gas-phase ion-pair formation e⁻ + Ta(NtBu)(NMe2) → Ta(NMe2)⁻ + NtBu⁺ (rearranged) + e⁻
functional: r²SCAN-D4//ωB97X-D3(BJ)
remark: not checked against measurements
thermodynamic threshold (T = 0 K): 11.46 eV

gas-phase ion-pair formation e⁻ + GaCl2(OMe) → GaCl2⁻ + OCH3⁺ (rearranged) + e⁻
functional: ωB97M-V//ωB97X-D3(BJ)
remark: not checked against measurements
thermodynamic threshold (T = 0 K): 7.63 eV

gas-phase dissociative ionization e⁻ + AlMe2(SiH3) → AlMe2⁺ + SiH3 + 2 e⁻
functional: CCSD(T)//ωB97X-D3(BJ)
remark: not checked against measurements
thermodynamic threshold (T = 0 K): 9.21 eV

gas-phase dissociative ionization e⁻ + C2F5CH=CH2 → C2F5⁺ + C2H3 + 2 e⁻, parent molecule: 3,3,4,4,4-pentafluoro-1-butene
functional: ωB97M-V//ωB97X-D3(BJ)
thermodynamic threshold (T = 0 K): 13.71 eV

gas-phase reaction e + CuI → Cu⁺ + I + 2e
functional: PBE0-D3(BJ)//ωB97X-D3(BJ)
remark: not checked against measurements; includes a large, rough spin-orbit shift
thermodynamic threshold (T = 0 K): 10.74 eV

ionizing electron–Co(SiH₃)(CO)₂ collision producing Co(SiH₃)(CO) + CO⁺ + 2e in the gas phase
functional: r²SCAN-D4//ωB97X-D3(BJ)
remark: not checked against measurements; a ground state's spin is unsure
thermodynamic threshold (T = 0 K): 15.15 eV

gas-phase dissociative electron attachment e⁻ + HNiPr2 → NHiPr⁻ + iPr, parent molecule: diisopropylamine
functional: B2GP-PLYP-D3(BJ)//ωB97X-D3(BJ)
remark: not checked against measurements
thermodynamic threshold (T = 0 K): 2.64 eV

the gas-phase dissociative ionization e⁻ + Rh(CNMe) → Rh⁺ + CNMe + 2 e⁻, CNMe: methyl isocyanide
functional: B2GP-PLYP-D3(BJ)//ωB97X-D3(BJ)
remark: not checked against measurements; an atom's spin-orbit lowering may be too small
thermodynamic threshold (T = 0 K): 9.71 eV

gas-phase ion-pair dissociation e⁻ + BH₂I → BHI⁺ + H⁻ + e⁻
functional: r²SCAN-D4//ωB97X-D3(BJ)
remark: not checked against measurements
thermodynamic threshold (T = 0 K): 10.99 eV

gas-phase ion-pair dissociation e⁻ + NbF₂Cl → NbF₂⁺ + Cl⁻ + e⁻
functional: B2GP-PLYP-D3(BJ)//ωB97X-D3(BJ)
remark: not checked against measurements
thermodynamic threshold (T = 0 K): 8.95 eV

gas-phase dissociative ionization e⁻ + Ru(CO)(CNMe) → Ru(CNMe)⁺ + CO + 2 e⁻, CNMe: methyl isocyanide
functional: B2GP-PLYP-D3(BJ)//ωB97X-D3(BJ)
remark: not checked against measurements; a ground state's spin is unsure
thermodynamic threshold (T = 0 K): 8.71 eV

the gas-phase dissociative electron attachment e⁻ + SnCl4(py) → SnCl3(py) + Cl⁻, py: pyridine
functional: B2GP-PLYP-D3(BJ)//ωB97X-D3(BJ)
remark: not checked against measurements
thermodynamic threshold (T = 0 K): -0.20 eV